Simulation summary

Compound  Space group  Case  Method  Result
Hägg carbide chi-Fe5C2  -  (001) face, thickness t = 7.3 Å  PBEsol+DMFT  largest lasting magnetic moment of any d shell in the paramagnetic regime 2.284 μ_B; maximum equal-time d-shell moment 2.621 μ_B
CV2  P-3m1  point defect P_C, sublattice concentration 1/9  PBEsol+DMFT  largest lasting magnetic moment of any d shell in the paramagnetic regime 0.123 μ_B; maximum equal-time d-shell moment 1.793 μ_B
Mo8Cr4S8AsSe15  P3m1  -  PBEsol+DMFT  largest lasting magnetic moment of any d shell in the paramagnetic regime 0.959 μ_B; maximum equal-time d-shell moment 2.240 μ_B
CrNbN  P4/nmm  -  PBEsol+DMFT  largest lasting magnetic moment of any d shell in the paramagnetic regime 0.111 μ_B; maximum equal-time d-shell moment 1.916 μ_B
AgCoRu2  P3m1  (11-20) face, thickness t = 5.4 Å  PBEsol+DMFT  largest lasting magnetic moment of any d shell in the paramagnetic regime 1.202 μ_B; maximum equal-time d-shell moment 1.744 μ_B; quasiparticle mass renormalization 2.290
D88 V5Si3  -  point defect Fe_V (8-fold site), sublattice concentration 1/20  PBEsol+DMFT  largest lasting magnetic moment of any d shell in the paramagnetic regime 0.525 μ_B; maximum equal-time d-shell moment 1.974 μ_B
AlMn2B2 MAB phase  -  point defect Ga_B, sublattice concentration 1/10  PBEsol+DMFT  largest lasting magnetic moment of any d shell in the paramagnetic regime 1.291 μ_B; maximum equal-time d-shell moment 2.289 μ_B
Ni3Pt2Fe3  P4mm  neutral point defect V_Pt (next to 8 Fe and 4 Ni), 32-atom simulation cell  PBEsol+DMFT  largest lasting magnetic moment of any d shell in the paramagnetic regime 2.663 μ_B; maximum equal-time d-shell moment 2.852 μ_B